First-principles data

r2SCAN meta-GGA predicts that tetragonal Cu2InGaS4 in I-4 has an atomic volume of 19.9 Å³/atom.